Within r2SCAN meta-GGA, the (01-12) surface of Ba2BiSbO6 [R-3] is found to have an ionization potential (semilocal DFT) of 3.91 eV and a semilocal electron affinity χ = E_vac − EC of 1.58 eV.

tetragonal TaNi₂Ru [P4/mmm, tetragonal] was studied in DFT (PBEsol), where its bulk elastic modulus equals 264 GPa.

Within HSE06 hybrid DFT, NaRuO3 [P-31c] is found to have a theoretical Eg^dir of 2.27 eV.

Within HSE06 hybrid DFT, rhombohedral In₂(CO₃)₃ [R3̄c, rhombohedral] is found to have a net spin moment of 0.0 μB per atom.

double perovskite Sr₂NdTaO₆ was studied in r2SCAN meta-GGA, where its ρ_calc equals 6.70 g/cm^3 and its decomposition energy (negative if stable) equals -7 meV per atom.

monoclinic Ag₂Nb₃O₇F₃ [Cc, monoclinic] was studied in r2SCAN+rVV10, where its net spin moment equals 0.0 μB per atom.

orthorhombic ZrNiAs [Pnma, orthorhombic] was studied in r2SCAN meta-GGA, where its ρ_calc equals 8.13 g/cm^3, its decomposition energy (negative if stable) equals 2 meV per atom, its atomisation energy per atom equals 5.36 eV/atom and its D(EF) equals 0.44 per eV per atom.

Within HSE06 hybrid DFT, CsGaPo2 [C2/c] is found to have a theoretical band gap Eg of 1.3 eV.